Simulation summary

the reaction SiCl2CH3* → SiClCH3* + Cl* on Sc/Si-terminated ScSi(010) (axes c < a < b) by rev-vdW-DF2 (remark: this method missed its lab check; no saddle was found on the path; a reactant or product has no intact minimum; further bonds break past the saddle) → energy of the proposed path's top above the adsorbed reactant 0.00 eV
elementary step Al(CH2CHCH2)(CH3)2* + * → Al(CH3)2* + CH2CHCH2* on Al-terminated NiAl(100) by r2SCAN+rVV10//rev-vdW-DF2 (remark: the same calculation in rev-vdW-DF2 missed its lab check; no saddle was found on the path; further bonds break past the saddle) → energy of the proposed path's top above the adsorbed reactant 0.13 eV, energy of the proposed path's top relative to the gas-phase reactant -2.67 eV
NbI5* → NbI4* + I* on Cl-precovered, Si-terminated NbSi2(10-12) (7.8 Cl/nm²), 1.53 nm² cell by r2SCAN+rVV10//rev-vdW-DF2 (remark: the same calculation in rev-vdW-DF2 missed its lab check on clean surfaces' barriers; the surface itself rearranges; the layer rearranges into a lower form than its reference; an adsorbed state may be short-lived; it may split as it lands; the layer has a lower arrangement that the search missed; counts from the reactant's rearranged layer; the top may be too high, as its layer is in a higher form than the reactant's; no saddle, as the path falls straight to the products; the top lies below the separated reactants or products) → energy of the proposed path's top above the adsorbed reactant -0.06 eV
the reaction H2O2* → 2 OH* on Mo(110) precovered with 12.5 CO per nm², 1.12 nm² cell by RPBE//rev-vdW-DF2 (remark: no saddle was found on the path; the reactant is unbound in this method, so this means little) → energy of the proposed path's top above the adsorbed reactant 0.00 eV
reaction Co(cyclo[C(CHCH3)CHCHCHCH])(EtCp)* → Co(EtCp)* + cyclo[C(CHCH3)CHCHCHCH]* on Al/Co-terminated CoAl(110) by optB88-vdW//rev-vdW-DF2 (remark: the same calculation in rev-vdW-DF2 missed its lab check; no saddle, as the path falls straight to the products) → energy of the proposed path's top above the adsorbed reactant 0.08 eV
Mo–(CH3)3CN bond scission in Mo((CH3)3CN)2* giving Mo((CH3)3CN)* + (CH3)3CN* on Si-terminated Mo5Si3(110) by optB88-vdW//rev-vdW-DF2 (remark: the same calculation in rev-vdW-DF2 missed its lab check; no saddle, as the path falls straight to the products) → energy of the proposed path's top above the adsorbed reactant 0.05 eV
reaction TiBr4* → TiBr3* + Br* on Al-terminated γ-TiAl(110) precovered with 3.7 CH3CH(CH2)CH3 per nm², 1.37 nm² cell by RPBE//rev-vdW-DF2 (remark: the surface itself rearranges; may include the slab's own magnetism; the program warned about an electronic state; an adsorbed state may be short-lived; the layer rearranges into a higher form than its reference, and a lower one may exist; may include a further rebuilding of the surface; getting through the layer probably has a higher barrier; no saddle, as the path falls straight to the products; the reactant is unbound in this method, so this means little) → energy of the proposed path's top above the adsorbed reactant 2.00 eV
reaction Ru(CO)2* → Ru(CO)* + CO* on Ru/Si-terminated CsCl-type RuSi(110) precovered with 8.2 SiCl per nm², 0.97 nm² cell by optB88-vdW//rev-vdW-DF2 (remark: the same calculation in rev-vdW-DF2 missed its lab check on clean surfaces' barriers; the surface itself rearranges; the layer rearranges into a higher form than its reference, and a lower one may exist; the layer has a lower arrangement that the search missed; the barrier may be too high, as the path starts above the reactants' lowest state; the search may have missed a lower arrangement of the layer; the layer is metastable; no saddle was found on the path) → energy of the proposed path's top above the adsorbed reactant 1.04 eV
dissociation of adsorbed TaCl5 into TaCl4* and Cl* on Si-terminated TaSi2(10-12) bearing 6.5 CH3 per nm², 1.53 nm² cell by optB88-vdW//rev-vdW-DF2 (remark: the same calculation in rev-vdW-DF2 missed its lab check on clean surfaces' barriers; the surface itself rearranges; the layer rearranges into a higher form than its reference, and a lower one may exist; getting through the layer probably has a higher barrier; no saddle, and the path may rise further) → energy of the proposed path's top above the adsorbed reactant 0.87 eV, energy of the proposed path's top relative to the gas-phase reactant 0.05 eV
Ta(CH3)3(NH2)Cl2* dissociation into Ta(CH3)2(NH2)Cl2* + CH3* on the nitrogen-terminated (10-11) surface of ε-TaN by optB88-vdW//rev-vdW-DF2 (remark: the same calculation in rev-vdW-DF2 missed its lab check; a bond is so stretched that an adsorbate may be little more than its pieces; a pose with a barely broken bond is lower; no saddle was found on the path; further bonds break past the saddle) → energy of the proposed path's top above the adsorbed reactant 0.00 eV
Si3H8* dissociating to SiH3SiH2SiH2* + H* on Ni/Si-terminated NiSi(111) at 0.6 iPr-dad/nm², 1.54 nm² cell, iPr-dad: 1,4-diisopropyl-1,4-diazabutadiene by optB88-vdW//rev-vdW-DF2 (remark: the same calculation in rev-vdW-DF2 missed its lab check on clean surfaces' barriers; an adsorbed state may be short-lived; getting through the layer probably has a higher barrier; no saddle, as the path falls straight to the products) → energy of the proposed path's top above the adsorbed reactant 0.15 eV
Ir(CH2CHCH2)(CO)3* dissociation into Ir(CO)3* and CH2CHCH2* on Ir(111) with 5.6 preadsorbed NH per nm², 1.61 nm² cell by rev-vdW-DF2 (remark: this method missed its lab check on clean surfaces' barriers; a bond is so stretched that an adsorbate may be little more than its pieces; a ligand is bound by another atom than usual; the layer rearranges into a higher form than its reference, and a lower one may exist; an adsorbed state may be short-lived; the layer has a lower arrangement that the search missed; the barrier may be far too high, as the path may not begin at the reactant's lowest pose; the search may have missed a lower arrangement of the layer; the barrier may be far too high, as the top wasn't joined to the reactant; no saddle, as the path falls straight to the products) → energy of the proposed path's top above the adsorbed reactant 0.94 eV